Computed values

r²SCAN gives Ti8CoIr (P21/m) (2 + 2 superlattice) a mean distance from Co to its 8 nearest neighbours of 2.575 Å and a mean distance from Ir to its 8 nearest neighbours of 2.667 Å.